First-principles data

Crystal  Space group  Case  Functional  Median phonon group velocity (heat-carrying modes, minimum-κ direction) [km s⁻¹]  τ_median of heat carriers along the axis of smallest κ [ps]
ordered PtSe1.5S0.5  P-3m1  300 K  r²SCAN+rVV10  0.67  57